Simulation summary

Task: estimate the PBEsol result for a neutral Al$_{\mathrm{i}}$ center in In$_2$GaAl$_3$N$_6$ (Cm, #8) (supercell of 36 atoms) (remark: doubtful).
Answer: total magnetization of the cell 0.481 μ_B and largest atomic spin magnetic moment 0.082 μ_B

Task: estimate the PBEsol result for a neutral Ti$_{\mathrm{Sr}}$ center in cubic SrTiO$_3$ (Pm$\bar{3}$m, #221) (supercell of 40 atoms) (remark: doubtful).
Answer: total magnetization of the cell 1.982 μ_B

Task: estimate the PBEsol result for a neutral Vac$_{\mathrm{Cl}}$ center (site 1 of 2) in tetragonal CsAuCl$_3$ perovskite (I4/mmm, #139) (supercell of 30 atoms) (remark: doubtful).
Answer: total magnetization of the cell 0.104 μ_B and largest atomic spin magnetic moment 0.023 μ_B

Q: What does TPSS give for a Si$_{\mathrm{N}}$ center in BN (Cmc2$_1$, #36) (1-in-16 doping, with +1% equibiaxial strain parallel to (11$\bar{2}$0))?
A: The total magnetization of the cell is 1 μ_B and the largest atomic spin magnetic moment is 0.126 μ_B.

Task: estimate the r²SCAN+rVV10 result for a neutral Vac$_{\mathrm{Si}}$ center (site 7 of 9) in ordered Ge$_{0.1}$Si$_{0.9}$ (Cm, #8) (supercell of 30 atoms) (remark: doubtful: the moment doesn't fit the electron count, so bands are partly filled on this k-mesh).
Answer: total magnetization of the cell 1.705 μ_B and largest atomic spin magnetic moment 0.169 μ_B

Task: estimate the r²SCAN result for a Sb$_{\mathrm{Si}}$ center (site 2 of 2) in ScSi$_2$TaO$_8$ (I$\bar{4}$m2, #119) (1/6 substitution).
Answer: total magnetization of the cell 0.999 μ_B and largest atomic spin magnetic moment 0.193 μ_B

Q: What does PBEsol give for Co substituting for Ni in NiFeSb (R3m) (1 in 8) (remark: doubtful: the moment doesn't fit the electron count, so bands are partly filled on this k-mesh)?
A: The total magnetization of the cell is 0.671 μ_B and the largest atomic spin magnetic moment is 2.923 μ_B.

Q: What does LDA give for a neutral Al vacancy (site 1 of 3) in ScAl3O6 (R3) (40-atom cell)?
A: The total magnetization of the cell is 3 μ_B and the largest atomic spin magnetic moment is 0.339 μ_B.

Task: estimate the PBE result for an O$_{\mathrm{N}}$ center (next to 3 In and 3 Sc) in InScAlN$_3$ (P3m1, #156) (16.7% O doping) (remark: doubtful).
Answer: total magnetization of the cell 0.249 μ_B and largest atomic spin magnetic moment 0.079 μ_B

Task: estimate the PBE result for a P$_{\mathrm{Se}}$ center in ordered MgS$_{0.25}$Se$_{0.25}$Te$_{0.5}$ (Pm, #6) (1/4 substitution) (remark: doubtful).
Answer: total magnetization of the cell 0.446 μ_B and largest atomic spin magnetic moment 0.091 μ_B

Task: estimate the r²SCAN result for a neutral Vac$_{\mathrm{Zn}}$ center in ordered Mg$_{0.5}$Zn$_{0.5}$O (R3m, #160) (supercell of 28 atoms).
Answer: total magnetization of the cell 2 μ_B and largest atomic spin magnetic moment 0.300 μ_B

Q: What does r²SCAN give for a neutral F vacancy (site 1 of 3) in InBF4 (Pnma) (24-atom cell)?
A: The total magnetization of the cell is 0.998 μ_B and the largest atomic spin magnetic moment is 0.219 μ_B.

Q: What does LDA give for a Cl$_{\mathrm{Se}}$ center (site 3 of 4) in ordered Hf$_{0.75}$Zr$_{0.25}$Se$_2$ (P$\bar{3}$m1, #164) (1/24 substitution) (remark: doubtful)?
A: The total magnetization of the cell is 0.403 μ_B and the largest atomic spin magnetic moment is 0.066 μ_B.

Task: estimate the PBE result for a neutral Vac$_{\mathrm{Pt}}$ center in vacancy-ordered double perovskite Rb$_2$PtBr$_6$ (Fm$\bar{3}$m, #225) (supercell of 36 atoms).
Answer: total magnetization of the cell 4.003 μ_B and largest atomic spin magnetic moment 0.403 μ_B

Task: estimate the PBE+D3(BJ) result for a neutral P vacancy in Al4PAs3 (Pmm2) (32-atom cell).
Answer: total magnetization of the cell 1 μ_B and largest atomic spin magnetic moment 0.082 μ_B

Q: What does LAK give for Sb substituting for Si in olivine-type Mn2SiS4 (Pnma) (1 in 4) (remark: not the ground state)?
A: The total magnetization of the cell is 39 μ_B and the largest atomic spin magnetic moment is 4.526 μ_B.

Q: What does r²SCAN give for a neutral Ga vacancy in a sheet of InGaS2 (36-atom cell) (remark: doubtful: the moment doesn't fit the electron count, so bands are partly filled on this k-mesh)?
A: The total magnetization of the cell is 0.557 μ_B and the largest atomic spin magnetic moment is 0.031 μ_B.

Q: What does PW91 give for a Fe$_{\mathrm{Mn}}$ center in Li$_2$MgMn$_3$O$_8$ (R$\bar{3}$m, #166) (1/6 substitution)?
A: The total magnetization of the cell is 17 μ_B and the largest atomic spin magnetic moment is 2.815 μ_B.

Q: What does PBEsol give for a neutral P interstitial in B2PSb (P3m1) (36-atom cell) (remark: doubtful: the moment doesn't fit the electron count, so bands are partly filled on this k-mesh)?
A: The total magnetization of the cell is 0.851 μ_B and the largest atomic spin magnetic moment is 0.288 μ_B.

Q: What does PBEsol+U give for a neutral Vac$_{\mathrm{Ti}}$ center (site 1 of 2) in ordered Ba$_{0.5}$Sr$_{0.5}$TiO$_3$ (P4mm, #99) (supercell of 30 atoms)?
A: The total magnetization of the cell is 3.993 μ_B and the largest atomic spin magnetic moment is 0.633 μ_B.

Q: What does PBEsol give for C substituting for N (next to 2 Ge and 2 Hf) in Hf3Ge3N8 (Imm2) (3.12% C)?
A: The total magnetization of the cell is 1 μ_B and the largest atomic spin magnetic moment is 0.326 μ_B.

Q: What does PBEsol give for a neutral In vacancy in InGaAsSb (R3m) (28-atom cell) (remark: doubtful)?
A: The total magnetization of the cell is 0.354 μ_B and the largest atomic spin magnetic moment is 0.021 μ_B.

Task: estimate the rev-vdW-DF2 result for a neutral O vacancy in CrOBr (Pmmn) (24-atom cell).
Answer: total magnetization of the cell 24 μ_B and largest atomic spin magnetic moment 2.863 μ_B

Q: What does r²SCAN give for vanadium on the Ge site in NaLiGeTeO$_6$ (R3, #146) (1/4 substitution)?
A: The total magnetization of the cell is 0.999 μ_B and the largest atomic spin magnetic moment is 0.960 μ_B.

Task: estimate the PBE result for Ga substituting for Si in Ge3Si3N8 (P-6) (1 in 6) (remark: doubtful).
Answer: total magnetization of the cell 0.137 μ_B and largest atomic spin magnetic moment 0.055 μ_B

Task: estimate the PBE result for a neutral Vac$_{\mathrm{N}}$ center (next to 1 Al and 3 B) in AlBN$_2$ (R3m, #160) (supercell of 28 atoms) (remark: doubtful: the moment doesn't fit the electron count, so bands are partly filled on this k-mesh).
Answer: total magnetization of the cell 0.530 μ_B and largest atomic spin magnetic moment 0.044 μ_B

Task: estimate the PBE result for a neutral Se$_{\mathrm{W}}$ center in ordered W$_{0.5}$Mo$_{0.5}$Se$_2$ (P$\bar{6}$m2, #187) (supercell of 24 atoms).
Answer: total magnetization of the cell 0.000 μ_B and largest atomic spin magnetic moment 0.000 μ_B

Q: What does PBE give for a neutral Vac$_{\mathrm{P}}$ center (site 1 of 2) in LaYP$_2$O$_8$ (I$\bar{4}$m2, #119) (supercell of 36 atoms)?
A: The total magnetization of the cell is 1 μ_B and the largest atomic spin magnetic moment is 0.378 μ_B.

Q: What does r²SCAN give for Cl substituting for O in TiSiN2O (Cc) (25% Cl)?
A: The total magnetization of the cell is 1 μ_B and the largest atomic spin magnetic moment is 0.396 μ_B.

Task: estimate the PBE+D3(BJ) result for a P$_{\mathrm{O}}$ center (next to 2 Si) in GeSiN$_2$O (Cm, #8) (1/6 substitution).
Answer: total magnetization of the cell 1 μ_B and largest atomic spin magnetic moment 0.286 μ_B

Task: estimate the vdW-DF-C09 result for a neutral Vac$_{\mathrm{Hf}}$ center (site 2 of 2) in ordered HfNCl$_{0.5}$Br$_{0.5}$ (R3m, #160) (supercell of 24 atoms).
Answer: total magnetization of the cell 2 μ_B and largest atomic spin magnetic moment 0.411 μ_B

Task: estimate the HSE06 result for a Bi$_{\mathrm{S}}$ center (site 1 of 6) in ordered W$_{0.25}$Mo$_{0.75}$S$_{1.5}$Se$_{0.5}$ (Pm, #6) (8.33% Bi doping) (remark: doubtful).
Answer: total magnetization of the cell 0.250 μ_B and largest atomic spin magnetic moment 0.122 μ_B